First-principles data

## aqueous half-reaction [PtCl(OH)3(H2O)2] + 2 H⁺ + 2 e⁻ ⇌ [PtCl(OH)(H2O)2] + 2 H2O
ωB97M-V/SMD//B3LYP-D4 with 12 explicit outer waters results
remark: the method's mean absolute error on like measurements is 0.19 V
standard reduction potential vs SHE: 0.94 V

## aqueous half-reaction [CrO3F]⁻ + 2 H2O + 3 H⁺ + 3 e⁻ ⇌ [CrF(OH)3(H2O)2]⁻
LC-ωPBE-D3(BJ)/SMD//B3LYP-D4 with no outer waters results
remark: the same calculation in ωB97M-V/SMD missed its lab check; the method's mean absolute error on like measurements is 0.44 V
standard reduction potential vs SHE: 1.04 V

## aqueous half-reaction [IrCl4(H2O)2] + e⁻ ⇌ [IrCl4(H2O)2]⁻
PBE0-D3(BJ)/SMD//B3LYP-D4 with 12 explicit outer waters results
remark: the method's mean absolute error on like measurements is 0.19 V
standard reduction potential vs SHE: 1.24 V

## the aqueous half-reaction [Ti(OH)4(H2O)2] + e⁻ ⇌ [Ti(OH)4(H2O)2]⁻
ωB97M-V/SMD//B3LYP-D4 with 12 explicit outer waters results
remark: the method's mean absolute error on like measurements is 0.19 V
standard reduction potential vs SHE: -0.64 V

## aqueous half-reaction [VO(OH)2(H2O)2] + H2O + H⁺ + e⁻ ⇌ [V(OH)3(H2O)3]
PBE0-D3(BJ)/SMD//B3LYP-D4 with 12 explicit outer waters results
remark: the method's mean absolute error on like measurements is 0.19 V
standard reduction potential vs SHE: 0.32 V

## aqueous half-reaction [Ce(HO2)(H2O)7]³⁺ + e⁻ ⇌ [Ce(HO2)(H2O)6]²⁺ + H2O, ligand, in any protonation state: peroxide
ωB97M-V/SMD//B3LYP-D4 with 12 explicit outer waters results
remark: the method's mean absolute error on like measurements is 0.19 V
standard reduction potential vs SHE: 1.51 V

## aqueous half-reaction [CrO2F2(OH)]⁻ + H2O + 3 H⁺ + 3 e⁻ ⇌ [CrF2(OH)2(H2O)2]⁻
r²SCAN-D4/SMD//B3LYP-D4 with 12 explicit outer waters results
remark: the method's mean absolute error on like measurements is 0.30 V
standard reduction potential vs SHE: 1.16 V

## aqueous half-reaction [VO2Cl(OH)]⁻ + H2O + e⁻ ⇌ [VOCl(OH)3]²⁻
r²SCAN-D4/SMD//B3LYP-D4 with 12 explicit outer waters results
remark: the method's mean absolute error on like measurements is 0.30 V
standard reduction potential vs SHE: -0.39 V